formula; system; theory; remark; outward kinetic energy left to the Al(OH) once it has escaped (estimated after a recoil of 15.55 eV) [eV]; outward kinetic energy left to the Al(OH) once it has escaped (estimated after a recoil of 17.49 eV) [eV]
AlN(10-10), with one OH on each top Al and one H on each top N; recoil ejection of Al(OH) from the surface, kick along the outward normal to the group Al(OH) as a whole, which has 3 Al-N bonds to the surface and whose Al lies 2.16 Å below the highest atom, 0.93 nm² cell at 0 K; r2SCAN molecular dynamics; not checked against measurements; 0.74; 3.43